compound, symmetry, theory, γ [mJ/(mol K²)]
InAuLi2, F-43m, PBEsol with the coupling to phonons, 4.13
RhScLiGe, F-43m, PBEsol with the coupling to phonons, 9.96
Ti3O, P-31m, PBEsol with the coupling to phonons, 10.73
NaCa3N, P63/mmc, PBEsol with the coupling to phonons, 7.28
CaC6, R-3m, PBEsol with the coupling to phonons, 6.25
Ga3PtLa, I4mm, PBEsol with the coupling to phonons, 7.94
La2C2S, C2/m, PBEsol with the coupling to phonons, 8.61
CdPtSb, F-43m, PBEsol with the coupling to phonons, 3.49
SrCaPd2H4, P4/mmm, PBEsol with the coupling to phonons, 6.44
Ca3Li4Si4, Immm, PBEsol with the coupling to phonons, 33.97
BaMoOsP2, I-4m2, PBEsol with the coupling to phonons, 15.26
AuSb2, Pa-3, PBEsol with the coupling to phonons, 3.77
Rh2P, Fm-3m, PBEsol with the coupling to phonons, 2.56
SiB4P3, P-43m, PBEsol with the coupling to phonons, 8.20
Zr3Cd, P4/mmm, PBEsol with the coupling to phonons, 14.00
Be3Pd2Ru2, I4/mmm, PBEsol with the coupling to phonons, 12.28